GAM predicts that Au4AgGa (Cmmm) has a volume of 18 Å³/atom.
HSE06 predicts that rhombohedral ordered AlAs0.375Sb0.625 (R3m, #160) (25% unlike-species pairs, R3m ordering) has a lattice constant a of 4.233 Å, a lattice constant c of 83.03 Å, a density of 4.057 g/cm³ and a mean distance to the nearest neighbour of 2.555 Å.
r²SCAN gives rhombohedral ordered Ba0.5Sr0.5Ni3 (R-3m, #166) (at 2 gigapascals) a change in volume of -2.448 %.
r2SCAN+D3(BJ) predicts that trigonal intermetallic Au2SnBi (P-3m1, #164) has a density of states within about 0.4 eV of the Fermi level of 0.393 states/eV per atom.
PBEsol gives tetragonal calcium platinum palladium phosphide (Ca2Pt2Pd2P3) (I-4m2, #119) a volume of 17 Å³/atom.
PBEsol+DMFT predicts that Cu2CoSiSe4 (Pmn21) (remark: not the ground state) has a largest lasting moment of a d shell in the paramagnet of 2.784 μB and a largest instantaneous moment of a d shell of 2.838 μB.
PET-OMat-S+D3(BJ) (machine-learned potential) predicts that triclinic C16H8N2 (P-1, #2) has a formation energy of 0.0 eV/atom.
mBEEF predicts that orthorhombic magnesium lutetium oxide (MgLu2O4) (Cmce, #64) (remark: doubtful: it includes the strain energy of another functional's geometry) has a formation energy of -3.4 eV/atom.